With OFR2, we obtain for ordered Sn0.5Ge0.5Te1.25Se0.75 in P1, No. 1 (remark: doubtful: it includes the strain energy of another functional's geometry) a ΔH_mix relative to SnGeSe4 (P-42c) and SnGeTe4 (P-42c) of 6.591 meV atom⁻¹.